Computed values

HISS run on N vacancy with added O near the Si2N2O/Si(001) interface, at a depth of 0.2 Å in the Si from interface 1 (remark: one site in one model; the defect moves or rebonds away from this site; not checked against measurements) finished: dissociation energy for release of a free O atom, defect charge q = +1 in both initial and final states = 8.01 eV, binding energy Eb with respect to a free O atom (EF at the Si VBM, Eb > 0 if bound) = 8.01 eV, binding energy referenced to a single O atom in vacuum (Fermi level midway between the Si VBM and CBM, positive for exothermic binding) = 8.01 eV
r²SCAN run on normal Si–Si bond plus one extra O atom near the interface of SiO2 with Si0.5Ge0.5(001) pseudomorphically strained to Si, at a depth of 1.6 Å in the Si0.5Ge0.5 from interface 1 (remark: one site in one model; not checked against measurements) finished: dissociation energy for release of a free O atom, defect charge q = 0 in both initial and final states = 7.35 eV, O BE w.r.t. isolated atom (Fermi level at Si0.5Ge0.5 VB maximum, positive = bound) = 7.35 eV, binding energy relative to an isolated O atom with the Fermi level at midgap of Si0.5Ge0.5 (positive = bound) = 7.35 eV, binding energy relative to an isolated O atom with the Fermi level at the conduction band minimum of Si0.5Ge0.5 (positive = bound) = 7.35 eV
HISS run on a Ga dangling bond (backed by three N) with added O near the interface of SiO2 on the polar faces of GaN, 0.7 Å into the GaN from interface 1, the Ga face, (0001), of GaN against SiO2 (remark: one site in one model; the site was built around H, so may be tight; a lower structure may be missing; the passivant also bonds to other atoms; not checked against measurements) finished: dissociation energy for release of a free O atom, defect charge q = +1 in both initial and final states = 1.84 eV, dissociation energy for release of a free O atom, defect charge q = 0 in both initial and final states = 4.01 eV, dissociation energy for release of a free O atom, defect charge q = -1 in both initial and final states = 6.84 eV, O BE w.r.t. isolated atom (Fermi level at GaN VB maximum, positive = bound) = 1.84 eV, binding energy relative to an isolated O atom with the Fermi level at midgap of GaN (positive = bound) = 3.00 eV, binding energy relative to an isolated O atom with the Fermi level at the conduction band minimum of GaN (positive = bound) = 6.48 eV
HISS run on Si dangling bond (backed by one Ge, one O and one Si) with added O near the interface of HfO2/SiO2 on Si0.5Ge0.5(001) strained to Si, 0.6 Å into Si0.5Ge0.5 from interface 1 (top (001) face of Si0.5Ge0.5, in contact with SiO2) (remark: one site in one model; the site was built around H, so may be tight; a lower structure may be missing; the passivant also bonds to other atoms; not checked against measurements) finished: dissociation energy for release of a free O atom, defect charge q = -1 in both initial and final states = 8.36 eV, O BE w.r.t. isolated atom (Fermi level at Si0.5Ge0.5 VB maximum, positive = bound) = 7.18 eV, binding energy relative to an isolated O atom with the Fermi level at midgap of Si0.5Ge0.5 (positive = bound) = 7.73 eV, binding energy relative to an isolated O atom with the Fermi level at the conduction band minimum of Si0.5Ge0.5 (positive = bound) = 8.22 eV
HISS run on an N vacancy with added O near the interface of Si3N4 on Si(001), 0.3 Å into the amorphous Si3N4 from interface 1 (remark: one site in one model; the defect moves or rebonds away from this site; includes a wider rearrangement of the stack; its depth differs with its charge; not checked against measurements) finished: dissociation energy to release a free O atom with the Fermi level at the CBM of Si (positive if bound) = 9.03 eV